3C-SiC [F-43m], interstitial C, 3C polytype, charge +1, spin 1/2, about D2 symmetry
functional: r2SCAN on HSE06 geometries
integrated spin density summed over all C sites: 0.84 electrons
integrated spin density summed over all Si sites: 0.16 electrons